First-principles data

In the lab, TiO2 (anatase, I41/amd) shows a band gap of 3.23 eV.
Q: What does evGW@r²SCAN give for titanium(IV) oxide (TiO2) (I4/mmm)?
A: The computed band-gap energy is 7.4 eV.

Q: What does TASK give for ordered MgS0.5Te0.5 (R3m) (biaxially strained by +4.5% in the (0001) plane)?
A: The computed band-gap energy is 3.9 eV.

Q: What does DFT (r2SCAN) give for Al2InB2As5 (R3m)?
A: The computed band-gap energy is 0.0 eV.

Task: estimate the LDA (VWN) result for PtPdSb2 (P-3m1).
Answer: computed band-gap energy 0.0 eV

Q: What does hybrid DFT (HSE06) give for Cu2Pt3Ba (P6/mmm)?
A: The computed band-gap energy is 0.0 eV.

Q: What does DFT (r2SCAN) give for CaSb2SnO6 (R3) (+0.75% shear strain between [1-100] and [0001])?
A: The computed band-gap energy is 3.8 eV.

Q: What does vdW-DF-cx give for NiLaCa2Sr (P4/mmm)?
A: The computed band-gap energy is 0.0 eV.

Task: estimate the LAK result for HfGeN2O (I4mm) (with the lattice vectors of HfZrN2O).
Answer: computed band-gap energy 0.0 eV

Task: estimate the hybrid DFT (HSE06) result for V3B4 (Immm) (with the lattice vectors of Mo3B4).
Answer: computed band-gap energy 0.0 eV

Q: What does PBEsol+D3(BJ) give for Na2CdCl4 (Cmmm)?
A: The computed band-gap energy is 3.9 eV.

Q: What does hybrid DFT (HSE06) give for ordered Cd0.5Zn0.5Te (Pmc21)?
A: The computed band-gap energy is 1.8 eV.

Q: What does r²SCAN+D3(BJ) give for AgScTe2 (R3m)?
A: The computed band-gap energy is 0.5 eV.

Q: What does HISS give for Au4PtBa (Cmmm)?
A: The computed band-gap energy is 0.0 eV.

Task: estimate the r²SCAN0+SOC result for ordered Hf0.5Ti0.5NBr (P2/m).
Answer: computed band-gap energy 2.6 eV

Q: What does DFT (LDA) give for Cu3Ni2Sr (P6/mmm) (with the lattice vectors of SrNi2Zn3)?
A: The computed band-gap energy is 0.0 eV.

Task: estimate the hybrid DFT (HSE06) result for Sn8Mg (I4/mmm) (with the lattice vectors of MgIn8).
Answer: computed band-gap energy 0.0 eV

Q: What does HSE12s give for InSbSeTe2 (C2/m) (with the lattice vectors of BiSbSeTe2)?
A: The computed band-gap energy is 0.4 eV.

Task: estimate the HISS+SOC result for Li2BiSbSe4 (P2/m).
Answer: computed band-gap energy 1.0 eV

Task: estimate the DFT (r2SCAN) result for LiAlS2 (I-42d).
Answer: computed band-gap energy 4.0 eV

Task: estimate the DFT-PBEsol result for Sb2SiO5 (Cmc21).
Answer: computed band-gap energy 2.6 eV

Q: What does PBEsol+D3(BJ) give for Cd3PbSe2S2 (C2) (shear strain of +1.5% between the [001] and [010] directions)?
A: The computed band-gap energy is 1.4 eV.

In the lab, unstrained CdS (sphalerite, F-43m) shows a band gap of 2.42 eV (298 K).
Q: What does evGW@r²SCAN give for zinc-blende cadmium monosulfide (shear strain of +1.5% between the [110] and [001] directions)?
A: The computed band-gap energy is 2.5 eV.

Q: What does rSCAN give for Hg3PbTeSe3 (Cm)?
A: The computed band-gap energy is 1.1 eV.

Task: estimate the DFT (LDA) result for HfTeH2 (R-3m).
Answer: computed band-gap energy 0.0 eV